Ba2AgSb [Fm-3m], (110) surface, 11.6 Å film
functional: r2SCAN
IP: 2.83 eV